Computed values

Compound & Case & Method & Remark & Bond length Xe-La (to the surface) [Å] & Height above the adsorbate-free surface's top heavy atom [Å] \\
\hline
adsorbate-free hexagonal La$_2$O$_3$(0001) & Xe atom (bonded to La of the surface) of reacted XeF2 (split into Xe (on La) and 2 × F (on La)), surface coverage 0.83 nm⁻² & r2SCAN+rVV10 & other products may be lower & 3.76 & 2.8 \\